- Ag2CuSnSe4 (space group I-4), neutral Cu-on-Sn antisite, 32-atom cell: HISS DOS within ~0.4 eV of EF 0.492 states/eV per atom
- Sc₄Hf₃TaN₈ (space group R3̄m, No. 166), phosphorus on the nitrogen site (next to 3 Hf and 3 Sc), substituted fraction x = 1/16: PBEsol DOS within ~0.4 eV of EF 0.258 states/eV per atom
- NbS₂ (niobium disulfide) (space group R3̄m, No. 166), 2D form, layer count 1: r²SCAN+rVV10 DOS within ~0.2 eV of EF 0.619 states/eV per atom
- Sr₂Cu₄Ga₃Sn (space group P4̄m2, No. 115), neutral copper vacancy defect (site 1 of 3), 30 atoms per supercell, pure elements as reference: HSE06 (remark: doubtful: it includes the strain energy of another functional's geometry) formation enthalpy 0.6 eV
- Pb3Cd3S5Se (space group P1), neutral S-on-Pb antisite (site 2 of 3), 24-atom cell, from the pure elements: rev-vdW-DF2 (remark: doubtful: it includes the strain energy of another functional's geometry) formation enthalpy 1.8 eV
- AgAlSe₂ (silver aluminium selenide) (space group P4₂/m, No. 84), (101) slab, t_film = 8.6 Å: r²SCAN conduction band minimum below the vacuum level 3.3 eV
- Sr5Ga2 (space group C2/c): r²SCAN cell volume per atom 41 Å³ per atom
- Fe₃As(101̄0) surface (space group P6₃/mmc, No. 194), t_film = 4.3 Å: PBEsol+SOC E_surf 1.1 J m⁻²
- scrutinyite-type tin dioxide(110) surface, t_film = 11.0 Å: r²SCAN ionization potential 7.5 eV; vs measured: SnO2 (P42/mnm): ionisation energy = 7.9 eV (valence band maximum relative to vacuum)
- Sc₂S₂Se(100) surface (space group Immm, No. 71), t_film = 7.4 Å: HSE12s (remark: doubtful: it includes the strain energy of another functional's geometry) E_surf 1.0 J m⁻²
- At (space group Cmce), sheet, 1 layer: PBEsol+D3(BJ) ionization potential 5.8 eV
- ZrAg2 (space group I4/mmm), (100) surface, 5.3 Å film: r²SCAN+SOC work function 4.0 eV
- ZrTaW₂C₄ (space group P2₁/m, No. 11): HSE06 computed E_gap 0.0 eV
- Cd5HgS2Te4 (space group P3m1), Bi substituting for Te (site 4 of 4), 1 in 12: N12 (remark: doubtful: the moment doesn't fit the electron count, so bands are partly filled on this k-mesh) computed gap between the highest occupied and lowest unoccupied levels 0.000 eV
- UPdSb₂ (space group P4/nmm, No. 129): r²SCAN DOS within ~0.4 eV of EF 1.082 states/eV per atom, maximum local spin moment 2.194 μ_B
- RuCo4Ni (space group Amm2), (110) surface, 6.4 Å film: vdW-DF2 work function 5.0 eV